compound, method, heat of reaction at 298 K (ΔH) [eV]
reaction Pt(CH3)2(CO)2(g) + 1/2 CH3OH(g) → Pt(s) + 5/2 CO(g) + 2 CH4(g), CCSD(T) with measured sublimation enthalpies, -0.96